TiSiO4 (Cmmm) was studied in CHGNet 0.3.0 (machine-learned potential), where its minimum optical phonon frequency ω_min at the Γ point (imaginary modes negative) equals -90.14 1/cm.